r2SCAN+rVV10 with HSE06 band edges gives a vanadium-for-Ni substitution in O1-NiO$_2$ (remark: further charges may be stable) a transition level above valence band (+1/0) of 1.61 eV and a transition level below conduction band (+1/0) of 0.87 eV.
r²SCAN predicts that a substitutionally disordered alloy of Ba$_{0.619}$Pb$_{0.381}$TiO$_3$ (P4mm) has a mixing energy of 3.5 meV/atom, an interaction parameter of 0.075 eV per shared site, a density of 6.65 g/cm³ and a volume above Vegard's law of -1.0 %.
r²SCAN gives a random alloy of Zr0.938Co0.062O2 (P21/c) a mean sizes of spin moments in atomic spheres (Co) of 0.79 μB.
r2SCAN with HSE06 band edges gives a Eu-for-Ca substitution (EuCa) in perovskite CaZrS$_3$ (remark: Its formation energy is below zero at every Fermi level, so either the crystal takes up this defect in bulk, or a competing phase that would limit it isn't listed) an emission width at 300 K (electron capture at charge +1) of 0.28 eV.